Simulation summary

With r²SCAN, we obtain for phi-AgIn2 (I4/mcm, no. 140) an Ag 4d PDOS at E_F (states/eV/Ag atom) of 0.054, an In 5s PDOS at E_F (states/eV/In atom) of 0.10 and an In 5p PDOS at E_F (states/eV/In atom) of 0.39.